Formula	Symmetry	Case	Method	Remark	Result
(010)-oriented Ba2AlSiP surface	P2_1/m	17.3 Å thick film	DFT-LDA	-	electron affinity 2.95 eV
AgCuHgSiS4	I-4	Sb at the S position, substituted fraction x = 1/16	HSE06 hybrid DFT	doubtful: it includes the strain energy of another functional's geometry	substitution energy 2.05 eV
Ti3Cu2Al4	C2/m	(001) surface, 20.3 Å film	DFT-LDA	doubtful: it includes the strain energy of another functional's geometry	surface formation energy 1.87 J m-2
MnFe14Zn	Cmmm	neutral vacancy on the Fe sublattice (site 1 of 6), 32-atom simulation cell	r²SCAN+rVV10	-	electronic DOS in a window of about ±0.4 eV centered on the Fermi energy 0.702 states/eV per atom; electron spin polarization in an energy window around EF -55.34 %; total magnetization of the cell 78.13 μ_B; largest atomic spin magnetic moment 3.370 μ_B
Sr2AuZn4Ge3	C222	Ca at the Sr position, substituted fraction x = 1/6	HSE06 hybrid DFT	-	electronic DOS in a window of about ±0.4 eV centered on the Fermi energy 0.237 states/eV per atom
FrAg3S2	P-3m1	-	DSH	-	calculated largest eigenvalue gap in the neighborhood of the Fermi level 3.954 eV; calculated E_LUMO − E_HOMO 3.954 eV
Ni5GeAs2	-	(001) film, approximately 11 Å thick, indexed in the ordered unit cell, with P on the outermost As sites	HSE12s+SOC	-	electron work function 5.51 eV
NiAs-type barium oxide	P6_3/mmc	-	HSE06 hybrid DFT	-	unit-cell parameter a 3.782 angstrom; lattice constant c 6.595 angstrom
AuAl	Pnma	-	PET-OMat-S (machine-learned potential)	-	mean atomic volume 17.5 Å³/atom
CaRh2GaSi	I4mm	-	DFT (PBEsol)	-	mean atomic volume 17.1 Å³/atom
(11-20)-oriented Cs2NaMnH6 surface	P-3m1	9.3 Å thick film	HSE06 hybrid DFT	-	IP 3.04 eV
VTe5	-	sheet	BEEF-vdW	-	electron work function 4.57 eV
CaCo4P2	P4_2/mnm	neutral vacancy on the Co sublattice, 28-atom simulation cell	SOGGA	doubtful: the result may owe much to the strain of another method's geometry	electron spin polarization in an energy window around EF -9.59 %; total magnetization of the cell 2.492 μ_B; largest atomic spin magnetic moment 0.897 μ_B
Ta4CuGa	P4/mcc	Nb at the Ta position, substituted fraction x = 1/16	r2SCAN meta-GGA	-	electronic DOS in a window of about ±0.4 eV centered on the Fermi energy 0.696 states/eV per atom
CoPdNi4	P3m1	-	PBEsol+DMFT	-	largest screened d-shell local moment in the paramagnetic phase 1.201 μ_B; instantaneous d-shell moment (maximum over sites) 1.751 μ_B; quasiparticle mass enhancement 1/Z 2.538
Hg2ZnTe3	I-4m2	Bi at the Te position (next to 4 Hg), substituted fraction x = 1/15	N12	-	substitution energy 1.38 eV